DFT results

tetragonal GaAl4N2As3 (No. 119), at the lattice parameters of InAl4N2As3 by PET-MAD-S 1.6 (machine-learned potential) -> elastic constant C44 71.88 GPa, Poisson's ratio (Hill average) 0.207, longitudinal speed of sound in a polycrystal 6.192 km/s, transverse speed of sound in a polycrystal 3.764 km/s, elastic Debye temperature 474.3 K